Computed values

Crystal	Space group	Theory	Remark	Formation enthalpy [eV per atom]
NiMoP	P-62m	GGA-PBEsol	-	-0.67
Cd$_{4}$BeSe$_{4}$S	I-4	GGA-PBEsol	-	-0.61
La$_{8}$Sb$_{2}$Te$_{4}$SeS	C2/m	LDA	doubtful: it includes the strain energy of another functional's geometry	-1.64
Ca$_{3}$SrGe$_{2}$	Pmc2$_{1}$	GGA-PBEsol	-	-0.64